Calculated properties

1. IrBr3 (space group C2/m): r2SCAN+rVV10 shifted to the HSE06 gap onset of direct absorption at 1 per μm 2.95 eV, theoretical onset above band gap 0.20 eV, onset of direct absorption at 10 per μm 3.12 eV, direct absorption at 589 nm 0.00 per μm, efficiency of an ideal solar cell 0.5 μm thick by direct absorption 4.9 %
2. KAsBr$_{4}$ (space group C2/c): r2SCAN+rVV10 energy above hull 33 meV/atom, cohesive energy 2.61 eV/atom, density 3.73 g/cm³
3. Fr$_{2}$SbCl$_{5}$ (space group I4mm): r2SCAN+rVV10 electrons per atom (filled shells, Sb 5s) 1.8, band centre from the valence band top (filled shells, Sb 5s) -7.22 eV, electrons per atom (filled shells, Sb 5p) 2.1, electrons per atom (filled shells, Cl 3p) 5.5, band centre from the valence band top (filled shells, Cl 3p) -1.88 eV
4. VTa$_{9}$O$_{25}$ (space group I$\bar{4}$): r²SCAN hole mass (in the ab plane) 7.4 m_e, hole mass (along c) 5.5 m_e
5. NpIn$_{2}$NaBr$_{6}$ (space group R3): r2SCAN+U mean Bader charge (Na) 0.88 e, mean Bader charge (In) 0.75 e, mean Bader charge (Np) 1.99 e, mean Bader charge (Br) -0.73 e
6. CsP$_{4}$H$_{7}$ (space group P1): r²SCAN distance to the next valence band 1.29 eV
7. PdRhMnGe (space group I$\bar{4}$m2): r²SCAN formation energy -0.5 eV per atom
8. NiPt5P (space group P4/mmm): r²SCAN net magnetic moment 0.0 μB per atom